DFT results

crystal & functional & breaking C-H bond distance at the TS [Å] & hydrogen-oxygen distance in the activated complex (bond being formed) [Å] & abs(ν$_{imag}$) at the TS, rigid slab [cm⁻¹] & total net Bader charge of the adsorbed species in the TS geometry [e] & zero-point vibrational energy correction to the forward reaction barrier [eV] \\
\hline
surface reaction CHCHCCHO(ads) + O(ads) → CHCHCCO(ads) + OH(ads) on Rh(100) & rev-vdW-DF2 & 1.48 & 1.25 & 1610 & -1.35 & -0.15 \\